DFT results

compound & symmetry & case & theory & remark & result \\
\hline
step in which adsorbed CH$_2$C(C)O and adsorbed O react to give adsorbed CHC(C)O and adsorbed OH on Rh(211) & - & - & r2SCAN+rVV10//rev-vdW-DF2 & not checked against measurements; the slab's lower magnetic state isn't used & Δ$_r$E for separately adsorbed species -0.05 eV \\
second intermediate in the aqueous cleavage of the Si-O bond of Si(NH2)3-OSiH3 (a cluster model of silicon oxynitride) by water & - & 3 further explicit waters, in pure water, associative path; at this point: adduct & B3LYP-D4/C-PCM & - & length of the Si–O bond to the leaving group 1.741 Å \\
non-crystalline In–Ga–Zn oxide with [In]:[Ga]:[Zn] = 1:1:2 & - & O atom (bonded to 3 In and 1 Zn; 3.81 Å from the defect) at an O vacancy (charge 0; the missing O was bonded to 1 In, 1 Ga and 1 Zn; nearest metals Ga at 1.4 Å, In at 1.8 Å, Zn at 2.4 Å, Zn at 3.2 Å and Zn at 3.3 Å) & r2SCAN meta-GGA & such values missed their lab check; a learned potential made the glass & ¹⁷O C_Q 2.73 MHz; quadrupolar asymmetry 0.35 \\
PtTiSi & No. 62 & r2SCAN-optimized geometry with lattice parameters b < a < c & HSE06 + Boltzmann transport with a constant mean free path & not checked against measurements & three-axis average of the transverse orbital MR at a field-mean free path product of 100 T nm 5.9 %; three-axis average of the transverse orbital MR at a field-mean free path product of 1000 T nm 250 %; orbital Δρ$_∥$/ρ$_0$ averaged over three axes at Bℓ = 100 T·nm 1.2 %; orbital Δρ$_∥$/ρ$_0$ averaged over three axes at Bℓ = 1000 T·nm 22 % \\
homogeneous gas-phase silylation step WF$_6$ + Si$_2$H$_6$ → W(SiH$_3$)F$_5$ + SiH$_3$F & - & - & PW6B95-D3(BJ)//ωB97X-D3(BJ) & not checked against measurements & ΔH‡(298 K) relative to separated reactants on the singlet surface 175.7 kJ/mol \\
amorphous Si$_3$N$_4$ with 4.3×10¹⁴ cm⁻² NH$_2$ and 4.3×10¹⁴ cm⁻² NH & - & reaction Ru(dmbd)(CO)3 → RuC9H10O3(NH2)* (in which the surface's Si-N bond parts, with what it took from the surface in brackets; Ru(dmbd)(CO)3 = tricarbonyl(2,3-dimethylbutadiene)ruthenium) at a full inhibitor layer of acetic acid (bound by AcOH + NH2* → C2H3O2* + NH3; 4.3 per nm²), less one molecule per cell,, at a gas pressure of 10 Pa, in a 1.16 nm² simulation cell & transition-state theory on optB88-vdW//r2SCAN+rVV10 & not checked against measurements; an unconfirmed saddle; its edge-sharing tetrahedra may be unusually reactive; one patch of a glass that a learned potential made; the slab has a lower form; with estimated vibrations & Arrhenius activation energy at 250 °C, relative to the adsorbed state 1.73 eV; log10 of the forward rate constant from the adsorbed state (s⁻¹) at 250 °C -5.2; log10(k$_{rev}$/s⁻¹) at 250 °C -1.6; log10 of the reactive sticking probability at 250 °C -15.6 \\
Al$_2$Cu & No. 140 & vacancy-assisted tungsten migration, Al-site substitutional–vacancy pair, vacancy also on the Al site & r2SCAN meta-GGA & - & net Bader charge of the W atom in the transition state -1.11 e; magnetic moment of W at the transition state 0.0 μ_B; relaxation volume at the saddle point -8.0 Å³; minimum W-Cu distance at the transition state 2.50 Å; minimum W-Al distance at the transition state 2.73 Å \\
cluster of 4 Ag atoms on the bare AlN(10-10) surface & - & energetically preferred flat adsorption geometry & r2SCAN+rVV10 & - & shortest Ag-Ag distance in the cluster 2.63 Å; min. distance to a surface nitrogen atom 2.32 Å; net Bader charge of the cluster -0.42 e; Σm_Hirshfeld over the cluster atoms (spin only) 0.0 μ_B; binding energy of the cluster to the surface, relative to the free cluster in the same frozen geometry (positive if bound) 4.90 eV \\
substitutional Rh on the Ta site in amorphous Ta$_{50}$Si$_{20}$N$_{30}$ & - & avg. over sites & r2SCAN meta-GGA & not checked against measurements; a learned potential made the glass; sites were chosen for an easy hop of the host's atom & impurity–vacancy binding energy with a neighboring V_Ta (positive values mean attraction) 0.06 eV; vacancy-mediated migration barrier into an adjacent Ta vacancy 0.99 eV; vacancy-mechanism activation energy referenced to Ta self-diffusion, ΔE$_m$ − E$_b$ with E$_b$ positive for attraction -0.83 eV \\
orthorhombic (Pca2_1) Hf$_{0.5}$Zr$_{0.5}$O$_2$(001) ferroelectric capacitor with Mo(110) electrodes at zero bias & - & 8 cation planes thick, ordered alloy, bcc Mo strained to fit the film, abrupt single-domain model, polarization counted from cubic fluorite, with 1/2 F added for each outermost cation at its top interface, polarized away from the top interface, at the interface that the polarization points away from & r2SCAN+rVV10 & not checked against measurements & number of contacts from film Zr to electrode Mo, normalized by interface area 11.4 per nm²; d$_{min}$(Zr_film–Mo_electrode) 3.16 Å; average Zr(film)–Mo(electrode) bond length 3.57 Å; number of contacts from film Hf to electrode Mo, normalized by interface area 10.1 per nm²; d$_{min}$(Hf_film–Mo_electrode) 3.25 Å; average Hf(film)–Mo(electrode) bond length 3.55 Å \\
Ti in place of one Ru atom in the top plane of the Ru(10-10) surface & - & - & rev-vdW-DF2 & this method missed its lab check on pure metals & formation energy of substitutional Ti on the Ru site (referenced to the elemental solids) -1.71 eV; energy change on moving the impurity to this site from an equivalent site 4.6 Å below the surface -0.61 eV \\
wurtzite ZnO doped with In (4.17% of cation sites), charge-compensated by cation vacancies (2.08% of cation sites) & - & zero external stress, random alloy modelled by one Zn$_{45}$In$_2$O$_{48}$ SQS & r2SCAN+rVV10 & not checked against measurements & static relative permittivity ε$_r$ normal to c at constant strain 8.95; static dielectric constant along c at fixed strain 11.05 \\